DFT results

NbCoAs in Pnma | the RPA on formation and cohesion (on r2SCAN's orbitals) (remark: from ferromagnetic hcp Co) | RPA formation energy -0.54 eV/atom
Co2CaGe2 in I4/mmm | the RPA on formation and cohesion (on r2SCAN's orbitals) (remark: from ferromagnetic hcp Co) | RPA formation energy -0.358 eV/atom
Ca2Sb2O7 in Imma | the RPA on formation and cohesion (on r2SCAN's orbitals) | RPA formation energy -2.38 eV/atom | RPA atomization energy per atom 4.72 eV/atom
Ti4InN3 in P63/mmc | the RPA on formation and cohesion (on r2SCAN's orbitals) (remark: from fcc In and hcp Ti) | RPA formation energy -1.45 eV/atom
cubic Laves phase lanthanum dialuminide | the RPA on formation and cohesion (on r2SCAN's orbitals) | RPA formation energy -0.54 eV/atom; vs experimental value: formation enthalpy -36.1 kcal/mol, or -0.522 eV/atom (298 K)
BiZr5 in Cmmm | the RPA on formation and cohesion (on r2SCAN's orbitals) (remark: from hcp Zr) | RPA formation energy -0.181 eV/atom
BT2 in Pnma | the RPA on formation and cohesion (on r2SCAN's orbitals) (remark: from hcp Ti) | RPA formation energy -3.31 eV/atom
ethanedinitrile in Pbca | the RPA on formation and cohesion (on r2SCAN's orbitals) | RPA formation energy 0.72 eV/atom | RPA atomization energy per atom 5.22 eV/atom
Mg2SrP2 in P-3m1 | the RPA on formation and cohesion (on r2SCAN's orbitals) | RPA formation energy -1.17 eV/atom | RPA atomization energy per atom 3.36 eV/atom
InRuLa3 in Pm-3m | the RPA on formation and cohesion (on r2SCAN's orbitals) (remark: from fcc In) | RPA formation energy -0.11 eV/atom
Al5Ni2Zr in I4/mmm | the RPA on formation and cohesion (on r2SCAN's orbitals) (remark: from hcp Zr) | RPA formation energy -0.591 eV/atom
magnesium orthovanadate in Cmce | the RPA on formation and cohesion (on r2SCAN's orbitals) | RPA formation energy -2.751 eV/atom
Mo2ScO6 in P42/mnm | the RPA on formation and cohesion (on r2SCAN's orbitals) | RPA formation energy -2.39 eV/atom | RPA atomization energy per atom 5.88 eV/atom
AlNi3Y4 in Pmm2 | the RPA on formation and cohesion (on r2SCAN's orbitals) | RPA formation energy -0.42 eV/atom | RPA atomization energy per atom 4.55 eV/atom
In2NiCa in Cmcm | the RPA on formation and cohesion (on r2SCAN's orbitals) (remark: from fcc In) | RPA formation energy -0.37 eV/atom
C15 Laves phase Ir2Ce | the RPA on formation and cohesion (on r2SCAN's orbitals) | RPA formation energy -0.79 eV/atom